DFT results

[r2SCAN meta-GGA] TiS (space group I41md, #109): lowest Γ-point phonon frequency excluding acoustic modes (imaginary reported as negative) = 210.7 1/cm